BeGeP2 (space group I-42d), Pm on Ge's site, in the growth that favours it most / r2SCAN with HSE06 band edges / formation energy with Fermi level in mid gap: 3.20 eV